Calculated properties

compound, system, method, remark, result
interstitial H close to the a-Al2O3/(-201)-oriented β-Ga2O3 interface, "0.2 Å into the β-Ga2O3 from interface 1, bonded to 1 O at charge +1, bonded to 3 Al at charge -1", HISS, one site in one model; one charge is only metastable; the same calculation in HSE06 missed its lab check, transition level above valence band of β-Ga2O3 (+1/0) 6.78 eV
vacant oxygen site near the boundary between amorphous SiO2 and the (-201) face of β-phase Ga2O3, "5.7 Å into the amorphous SiO2 from interface 1, at a site bonded to 2 Si", TASK, one site in one model; a metastable level in HSE06; not converged with the cell's size; the same calculation in HSE06 missed its lab check, transition level above valence band of β-Ga2O3 (+2/+1) 2.16 eV